compound, space group, theory, electric field gradient Vzz at Pt [×10²¹ V/m²], quadrupole asymmetry parameter for platinum
LaPtSb, P3m1, r2SCAN+rVV10, 38.8, 0.00